Formula; Case; Theory; Remark; Result
HfO₂ (polar orthorhombic, No. 29) doped with Sc and W on 6.25% and 3.12% of the cation sites respectively; fully relaxed (zero stress), one Hf₂₉Sc₂WO₆₄ SQS realization, single ferroelectric domain, Voigt axes 1 ∥ long lattice vector and 3 ∥ P counted from fluorite; LDA; not checked against measurements; "stiffness tensor element c11 414 GPa; stiffness tensor element c22 409 GPa; stiffness tensor element c33 395 GPa; stiffness tensor element c23 137 GPa; stiffness tensor element c13 129 GPa; stiffness tensor element c12 165 GPa"
Pca2₁ ZrO₂ with 6.25% Te on the cation sites; fully relaxed (zero stress), one Zr₃₀Te₂O₆₄ SQS realization, single ferroelectric domain, Voigt axes 1 ∥ long lattice vector and 3 ∥ P counted from fluorite; PBEsol; not checked against measurements; "stiffness tensor element c11 349 GPa; stiffness tensor element c22 356 GPa; stiffness tensor element c33 348 GPa; stiffness tensor element c23 122 GPa; stiffness tensor element c13 111 GPa; stiffness tensor element c12 143 GPa"
Pca2₁ Hf₀.₅Zr₀.₅O₂ with 6.25% Ge on the cation sites; biaxially strained (-3%) (001) film, one Hf₁₅Zr₁₅Ge₂O₆₄ special quasi-random supercell, monodomain state, direction 1 the long axis and direction 3 the polar axis, with P measured from fluorite; LDA; not checked against measurements; "stiffness tensor element c11 470 GPa; stiffness tensor element c22 387 GPa; stiffness tensor element c33 398 GPa; stiffness tensor element c23 162 GPa; stiffness tensor element c13 149 GPa; stiffness tensor element c12 222 GPa"
w-AlN:In with In at 8.33% of cation sites; (0001) layer biaxially strained by +2%, one quasi-random Al₄₄In₄N₄₈ structure, one polar domain; PBEsol; not checked against measurements; "stiffness tensor element c11 326 GPa; stiffness tensor element c12 107 GPa; stiffness tensor element c13 103 GPa; stiffness tensor element c33 291 GPa; stiffness tensor element c44 109 GPa"